Within r2SCAN with half a core hole, an O atom (of a hydroxyl; neighbours Zn at 1.96 Å (which has 4 O), In at 2.20 Å (6 O), In at 2.63 Å (6 O); H at 0.997 Å; 1.0 Å from the defect) at interstitial H (charge +1; as a hydroxyl; nearest metals Zn at 2.4 Å, In at 2.5 Å, In at 2.8 Å, In at 3.0 Å and In at 3.1 Å) in amorphous multicomponent oxide with In, Ga and Zn cations in a mole ratio of 5:1:3 (1 eV broadening, energy scale calibrated to ZnO's measured peak) (remark: such values missed their lab check; a learned potential made the glass) is found to have an onset of the O K-edge absorption (where the cross-section reaches 0.25 Mb) of 533.15 eV, a centroid of the O K-edge absorption (over 528 to 548 eV) of 539.95 eV and a peak energy of the O K-edge absorption (the only peak) of 540.3 eV.
An O atom (neighbours Zn at 1.91 Å (which has 4 O), Zn at 1.96 Å (4 O), In at 2.21 Å (6 O), In at 2.37 Å (6 O)) in amorphous In-Ga-Zn oxide (In:Ga:Zn = 3:1:2) (defect-free, quenched sample 2, 1 eV broadening, energy scale calibrated to ZnO's measured peak) was studied in r2SCAN with half a core hole (remark: such values missed their lab check; a learned potential made the glass), where its onset of the O K-edge absorption (where the cross-section reaches 0.25 Mb) equals 531.76 eV, its centroid of the O K-edge absorption (over 528 to 548 eV) equals 538.46 eV, its peak energy of the O K-edge absorption (1st of 3 peaks) equals 533.8 eV, its peak energy of the O K-edge absorption (2nd of 3 peaks) equals 537.1 eV and its peak energy of the O K-edge absorption (3rd of 3 peaks) equals 544.5 eV.
Within r2SCAN with a full core hole, an O atom (neighbours Ga at 2.01 Å (which has 6 O), In at 2.17 Å (6 O), Zn at 2.22 Å (5 O), In at 2.26 Å (5 O)) in amorphous In-Ga-Zn oxide (In:Ga:Zn = 2:1:2) (defect-free, quenched sample 4, 1 eV broadening, energy scale calibrated to ZnO's measured peak) (remark: such values missed their lab check; a learned potential made the glass) is found to have an onset of the O K-edge absorption (where the cross-section reaches 0.25 Mb) of 531.48 eV, a centroid of the O K-edge absorption (over 528 to 548 eV) of 538.25 eV, a peak energy of the O K-edge absorption (1st of 3 peaks) of 534.4 eV, a peak energy of the O K-edge absorption (2nd of 3 peaks) of 539.3 eV and a peak energy of the O K-edge absorption (3rd of 3 peaks) of 545.9 eV.
An O atom (neighbours Ga at 1.88 Å (which has 4 O), In at 2.06 Å (6 O), In at 2.10 Å (5 O)) in non-crystalline In-Ga oxide of metal composition In:Ga = 3:1 (defect-free, quenched sample 4, 1 eV broadening, energy scale calibrated to ZnO's measured peak) was studied in r2SCAN with a full core hole (remark: such values missed their lab check; a learned potential made the glass), where its onset of the O K-edge absorption (where the cross-section reaches 0.25 Mb) equals 531.96 eV, its centroid of the O K-edge absorption (over 528 to 548 eV) equals 538.54 eV, its peak energy of the O K-edge absorption (1st of 2 peaks) equals 533.8 eV and its peak energy of the O K-edge absorption (2nd of 2 peaks) equals 537.2 eV.
Within r2SCAN with a full core hole, an O atom (neighbours Ga at 1.85 Å (which has 4 O), Ga at 1.88 Å (5 O), Zn at 1.94 Å (4 O)) in a-InGaZnO₄ (cooling rate 3 K/ps) (defect-free, quenched sample 1, 1 eV broadening, energy scale calibrated to ZnO's measured peak) (remark: such values missed their lab check; a learned potential made the glass) is found to have an onset of the O K-edge absorption (where the cross-section reaches 0.25 Mb) of 532.79 eV, a centroid of the O K-edge absorption (over 528 to 548 eV) of 538.51 eV, a peak energy of the O K-edge absorption (1st of 2 peaks) of 535.2 eV and a peak energy of the O K-edge absorption (2nd of 2 peaks) of 545.0 eV.
Within LAK with a full core hole on r2SCAN geometries, an O atom (neighbours Ga at 1.92 Å (which has 5 O), In at 2.15 Å (6 O), In at 2.22 Å (6 O), In at 2.28 Å (6 O)) in non-crystalline In-Ga oxide of metal composition In:Ga = 1:1 (defect-free, quenched sample 1, 1 eV broadening, energy scale calibrated to ZnO's measured peak) (remark: such values missed their lab check; a learned potential made the glass) is found to have an onset of the O K-edge absorption (where the cross-section reaches 0.25 Mb) of 531.77 eV, a centroid of the O K-edge absorption (over 528 to 548 eV) of 538.53 eV, a peak energy of the O K-edge absorption (1st of 3 peaks) of 533.8 eV, a peak energy of the O K-edge absorption (2nd of 3 peaks) of 536.2 eV and a peak energy of the O K-edge absorption (3rd of 3 peaks) of 539.7 eV.
An O atom (neighbours Ga at 1.82 Å (which has 4 O), Ga at 1.87 Å (6 O), In at 2.20 Å (6 O)) in amorphous In-Ga-Zn oxide (In:Ga:Zn = 2:1:1) (defect-free, quenched sample 4, 1 eV broadening, energy scale calibrated to ZnO's measured peak) was studied in r2SCAN with half a core hole (remark: such values missed their lab check; a learned potential made the glass), where its onset of the O K-edge absorption (where the cross-section reaches 0.25 Mb) equals 532.48 eV, its centroid of the O K-edge absorption (over 528 to 548 eV) equals 539.52 eV, its peak energy of the O K-edge absorption (1st of 3 peaks) equals 534.7 eV, its peak energy of the O K-edge absorption (2nd of 3 peaks) equals 538.2 eV and its peak energy of the O K-edge absorption (3rd of 3 peaks) equals 540.6 eV.
Within LAK with a full core hole on r2SCAN geometries, an O atom (neighbours In at 2.02 Å (which has 5 O), In at 2.06 Å (6 O), In at 2.20 Å (6 O)) in amorphous multicomponent oxide with In, Ga and Zn cations in a mole ratio of 4:1:1 (defect-free, quenched sample 1, 1 eV broadening, energy scale calibrated to ZnO's measured peak) (remark: such values missed their lab check; a learned potential made the glass) is found to have an onset of the O K-edge absorption (where the cross-section reaches 0.25 Mb) of 530.93 eV, a centroid of the O K-edge absorption (over 528 to 548 eV) of 538.32 eV, a peak energy of the O K-edge absorption (1st of 2 peaks) of 532.8 eV and a peak energy of the O K-edge absorption (2nd of 2 peaks) of 540.0 eV.
An O atom (neighbours Ga at 1.80 Å (which has 4 O), Zn at 1.96 Å (4 O), Zn at 2.00 Å (4 O)) in amorphous In-Ga-Zn oxide (In:Ga:Zn = 1:3:2) (defect-free, quenched sample 4, 1 eV broadening, energy scale calibrated to ZnO's measured peak) was studied in LAK with a full core hole on r2SCAN geometries (remark: such values missed their lab check; a learned potential made the glass), where its onset of the O K-edge absorption (where the cross-section reaches 0.25 Mb) equals 531.98 eV, its centroid of the O K-edge absorption (over 528 to 548 eV) equals 538.49 eV, its peak energy of the O K-edge absorption (1st of 4 peaks) equals 535.3 eV, its peak energy of the O K-edge absorption (2nd of 4 peaks) equals 539.4 eV, its peak energy of the O K-edge absorption (3rd of 4 peaks) equals 542.1 eV and its peak energy of the O K-edge absorption (4th of 4 peaks) equals 544.7 eV.
Within r2SCAN with a full core hole, an O atom (neighbours Zn at 1.88 Å (which has 3 O), Zn at 2.09 Å (4 O), In at 2.13 Å (5 O), In at 2.26 Å (6 O); 2.23 Å from the defect) at an O vacancy (charge +2; the missing O was bonded to 1 Ga and 2 Zn; nearest metals Zn at 1.9 Å, Zn at 2.1 Å, Ga at 2.6 Å, Ga at 3.1 Å and Zn at 3.2 Å) in amorphous multicomponent oxide with In, Ga and Zn cations in a mole ratio of 1:1:2 (1 eV broadening, energy scale calibrated to ZnO's measured peak) (remark: such values missed their lab check; a learned potential made the glass) is found to have an onset of the O K-edge absorption (where the cross-section reaches 0.25 Mb) of 531.49 eV, a centroid of the O K-edge absorption (over 528 to 548 eV) of 538.53 eV, a peak energy of the O K-edge absorption (1st of 3 peaks) of 532.7 eV, a peak energy of the O K-edge absorption (2nd of 3 peaks) of 537.2 eV and a peak energy of the O K-edge absorption (3rd of 3 peaks) of 541.9 eV.
An O atom (neighbours Ga at 1.83 Å (which has 4 O), Ga at 1.94 Å (5 O), Zn at 1.96 Å (4 O)) in amorphous multicomponent oxide with In, Ga and Zn cations in a mole ratio of 1:1:4 (defect-free, quenched sample 2, 1 eV broadening, energy scale calibrated to ZnO's measured peak) was studied in r2SCAN with a full core hole (remark: such values missed their lab check; a learned potential made the glass), where its onset of the O K-edge absorption (where the cross-section reaches 0.25 Mb) equals 532.45 eV, its centroid of the O K-edge absorption (over 528 to 548 eV) equals 538.90 eV, its peak energy of the O K-edge absorption (1st of 2 peaks) equals 534.4 eV and its peak energy of the O K-edge absorption (2nd of 2 peaks) equals 537.7 eV.
Within LAK with a full core hole on r2SCAN geometries, an O atom (neighbours In at 2.12 Å (which has 6 O), In at 2.13 Å (6 O), In at 2.15 Å (6 O), In at 2.57 Å (5 O)) in non-crystalline In-Zn oxide of metal composition In:Zn = 1:1 (defect-free, quenched sample 2, 1 eV broadening, energy scale calibrated to ZnO's measured peak) (remark: such values missed their lab check; a learned potential made the glass) is found to have an onset of the O K-edge absorption (where the cross-section reaches 0.25 Mb) of 531.42 eV, a centroid of the O K-edge absorption (over 528 to 548 eV) of 538.16 eV, a peak energy of the O K-edge absorption (1st of 2 peaks) of 533.4 eV and a peak energy of the O K-edge absorption (2nd of 2 peaks) of 538.3 eV.